Computed values

Crystal & Symmetry & Case & Theory & Remark & Maximum zone-center phonon frequency (no LO-TO splitting) [cm⁻¹] \\
\hline
Cu$_{2}$ZnZrSe$_{4}$ & #121 & - & DFT-PBEsol & without LO-TO splitting & 262 \\
NaSrAlH$_{6}$ & #216 & - & DFT-HSE06 & without LO-TO splitting & 1575 \\
BaCdS$_{2}$O$_{8}$ & #148 & - & DFT-PBEsol & without LO-TO splitting & 1136 \\
CdI2-type vanadium(II) iodide & #164 & [1-100] axis strained uniaxially by -1.5% & DFT (LDA) & without LO-TO splitting & 211 \\
Ca$_{2}$Cu$_{2}$PAs & #187 & uniaxial ε_[1-100] = +1.6%, ε$_{⊥}$ = 0 & DFT-r2SCAN & without LO-TO splitting & 262 \\
CaNi3Al2 & P6/mmm & at 2 GPa & DFT-r2SCAN & without LO-TO splitting & 401 \\
fluorite-type PtIn$_{2}$ & - & [110] axis strained uniaxially by +0.75% & DFT-PBEsol & without LO-TO splitting & 140 \\
trirutile-type magnesium ditantalate & - & uniaxial ε_[110] = +1.6%, ε$_{⊥}$ = 0 & DFT-PBEsol & without LO-TO splitting & 862 \\
Hf$_{2}$CS & #160 & - & DFT-PBEsol & without LO-TO splitting & 604 \\
vacancy-ordered double perovskite cesium hexabromozirconate & - & - & rev-vdW-DF2 & without LO-TO splitting & 224 \\
RbCa2Cl5 & Immm & - & PET-MAD-S 1.6+D3(BJ) (machine-learned potential) & without LO-TO splitting & 271 \\
NbAgCo$_{4}$ & #216 & - & DFT-r2SCAN & doubtful; without LO-TO splitting & 352 \\
Lu$_{3}$C & #71 & fixed Y$_{3}$C cell & DFT-r2SCAN & without LO-TO splitting & 385 \\
LiHf$_{2}$Ti & #123 & - & MACE-MPA-0 (machine-learned potential) & without LO-TO splitting & 328 \\
stannite Cu2HgSiTe4 & I-42m & +1.6% uniaxial strain along [100] & DFT-PBEsol & without LO-TO splitting & 345 \\
Mo3WN2 & Pmm2 & +2% uniaxial strain along [001] & DFT-PBEsol & without LO-TO splitting & 572 \\
T′-La-438 & - & - & MACE-MPA-0 (machine-learned potential) & without LO-TO splitting & 397 \\
Pt$_{2}$Ge$_{3}$SeTe$_{4}$ & #44 & - & PET-OMat-S (machine-learned potential) & without LO-TO splitting & 163 \\
BaSrHf2O6 & R3, rhombohedral & applied [0001]–[11-20] shear of +1.5% & DFT-r2SCAN & without LO-TO splitting & 674 \\
KLiCu$_{2}$Br$_{4}$ & #23 & [010] axis strained uniaxially by -1% & PBEsol+D3 & without LO-TO splitting & 358 \\
BaMgAl & #139 & [110] axis strained uniaxially by -1% & PET-OMAD-S (machine-learned potential) & without LO-TO splitting & 292 \\
AgTl4AlSe8 & P-42m & on the lattice of AgIn4AlSe8 & DFT-PBEsol & without LO-TO splitting & 354 \\
stannite Cu$_{2}$HgGeS$_{4}$ & #121 & [110] axis strained uniaxially by -1.5% & MACE-MPA-0 (machine-learned potential) & without LO-TO splitting & 330 \\
Hf$_{2}$SnSb$_{3}$ & #115 & under biaxial strain of +2.25% in the (100) plane & DFT-PBEsol & without LO-TO splitting & 200 \\
C49 zirconium disilicide & - & under biaxial strain of -2% in the (001) plane & DFT-PBEsol & without LO-TO splitting & 449 \\
Ir$_{3}$Zn & #123 & - & DFT-PBEsol & without LO-TO splitting & 214 \\
Ba$_{2}$CuO$_{2}$I & #166 & - & PET-OMAD-S (machine-learned potential) & without LO-TO splitting & 638 \\
Ca$_{2}$La$_{2}$Ag$_{2}$SeS$_{5}$ & #8 & - & SevenNet-0 (machine-learned potential) & without LO-TO splitting & 274 \\
Sr$_{2}$MnI$_{6}$ & #162 & - & r²SCAN+rVV10 & without LO-TO splitting & 152 \\
AgHg$_{2}$BS$_{4}$ & #82 & fixed AgHg$_{2}$BSe$_{4}$ cell & DFT-PBEsol & without LO-TO splitting & 504 \\
Y$_{2}$SiBr$_{2}$ & #166 & - & rVV10 & without LO-TO splitting & 323 \\
AgHg$_{2}$BSe$_{4}$ & #82 & under biaxial strain of -1.6% in the (001) plane & MACE-MPA-0 (machine-learned potential) & without LO-TO splitting & 491 \\